First-principles data

With DD-PBE0, we obtain for Rb$_{3}$KCu$_{2}$Sb$_{2}$ [Pm] a calculated direct gap E$_{g}$,dir of 1.940 eV.
Calculations on Ba$_{2}$CrNbO$_{6}$ [Fm$\bar{3}$m] with r2SCAN+rVV10 (remark: not the ground state) yield an effective mass of electrons of 0.60 m_0.
Calculations on C$_{20}$H$_{17}$ClN$_{2}$O$_{4}$ [P1] (under an applied pressure of 4 GPa) with GW (G0W0@r2SCAN) yield a calculated direct gap E$_{g}$,dir of 5.238 eV.
With PBEsol, we obtain for CaIrGaSn [Cmc2$_{1}$] (under an applied pressure of 1.5 GPa) a volume of 20 Å3/atom.